MACE-MPA-0 (machine-learned potential) gives Si replacing Hf in cotunnite HfO$_2$ (1/16 substitution) a substitution energy E$_{sub}$ of 3.79 eV.
PBEsol predicts that Li replacing Zn (site 1 of 3) in Eu1 Zn11 [I4$_1$/amd, #141] (1/22 substitution) has a substitution energy E$_{sub}$ of -0.43 eV.
SevenNet-0+D3(BJ) (machine-learned potential) predicts that Ge replacing P (site 3 of 3) in As1 In7 P6 [Imm2, #44] (1/12 substitution) has a substitution energy E$_{sub}$ of 0.69 eV.
r2SCAN predicts that Se replacing Mg in MgSiO$_3$ post-perovskite [Cmcm, #63] (1/6 substitution) has a substitution energy E$_{sub}$ of 8.93 eV.
r²SCAN+rVV10 gives Bi replacing Cd in orthorhombic perovskite CdSnO$_3$ (1/8 substitution) (remark: doubtful: it includes the strain energy of another functional's geometry) a substitution energy E$_{sub}$ of 1.46 eV.
HSE06 gives As replacing Au in A15 Ti$_3$Au (1/8 substitution) (remark: doubtful: it includes the strain energy of another functional's geometry) a substitution energy E$_{sub}$ of -1.01 eV.
r²SCAN+D4 gives S substituting for O (site 3 of 4) in Rb4CuSi2O7 [P-1] (1 in 14) a substitution energy E$_{sub}$ of 2.54 eV.
PBEsol predicts that Co replacing Sn in chalcopyrite ZnSnAs$_2$ (1/10 substitution) has a substitution energy E$_{sub}$ of 1.44 eV.
HSE06 predicts that Cu replacing Ag in Ag2 Au1 [I4/mmm, #139] (1/18 substitution) has a substitution energy E$_{sub}$ of 0.20 eV.
PBEsol predicts that Bi substituting for Sb in NiSnSb [R-3m] (1 in 8) has a substitution energy E$_{sub}$ of 0.23 eV.
MACE-MPA-0 (machine-learned potential) gives Mg substituting for Ga (site 1 of 2) in InGa2Al2Sb5 [Cm] (1 in 6) a substitution energy E$_{sub}$ of -0.10 eV.
r²SCAN+rVV10 predicts that Sn replacing In (site 1 of 3) in Ga1 In3 N5 Sc1 [R3m, #160] (1/9 substitution) (remark: doubtful: it includes the strain energy of another functional's geometry) has a substitution energy E$_{sub}$ of 0.55 eV.